Task: estimate the GGA-PBEsol result for titanium(IV) oxide (P4_2/nmc) (under 10 GPa) (remark: doubtful: it includes the strain energy of another functional's geometry).
Answer: ΔH relative to P21/c 91.82 meV/atom